DFT results

crystal	symmetry	system	method	remark	result
RhMgIn3 intermetallic	No. 221	-	OFR2	-	DOS near E_F (about ±0.2 eV) 0.472 states/eV per atom
Ba2 F2 O2 Pt1	No. 139	-	SCAN+rVV10	-	DOS near E_F (about ±0.2 eV) 0.354 states/eV per atom
Ta7Mo intermetallic	No. 139	(001) in-plane biaxial strain of +1.5%, no out-of-plane cell relaxation	LDA	-	DOS near E_F (about ±0.2 eV) 1.258 states/eV per atom
TiMoNi4Ag2 intermetallic	No. 115	-	HSE06	-	DOS near E_F (about ±0.2 eV) 0.289 states/eV per atom; spin polarisation in the vicinity of the Fermi level 64.27 %; max. atomic spin moment m_s 2.307 Bohr magnetons
rhodium palladium oxide (RhPdO2)	No. 166	uniaxial [0001] strain of -0.8%	SOGGA	-	DOS near E_F (about ±0.2 eV) 0.160 states/eV per atom; average Fermi velocity 5.473 10⁵ m/s; strain energy 0.671 meV atom⁻¹; σ (uniaxial, tension positive) -2.298 GPa
YPd5Al4 intermetallic	No. 123	uniaxial [100] strain of -0.75%	vdW-DF2	doubtful	DOS near E_F (about ±0.2 eV) 0.395 states/eV per atom
anti-CdI2-type Ti2O	P-3m1	-	MS0	-	DOS near E_F (about ±0.2 eV) 0.322 states/eV per atom; average Fermi velocity 4.383 10⁵ m/s
Cu4NiAl5 intermetallic	No. 123	-	vdW-DF-C09	-	DOS near E_F (about ±0.2 eV) 0.237 states/eV per atom